| compound | system | functional | remark | thermodynamic transition level ε(+4/+2) relative to the valence band maximum of amorphous InGaZnO4 [eV] |
|---|---|---|---|---|
| missing O atom with 2 H atoms added, near the boundary of amorphous SiO2 on amorphous InGaZnO4 | a-InGaZnO4 side of interface 1, d = 3.3 Å | HISS | one site in one model; the glass itself may hold the carrier; the passivant doesn't stay bonded at the defect; includes a wider rearrangement of the stack; an unsure charge correction; the same calculation in HSE06 missed its lab check | 3.35 |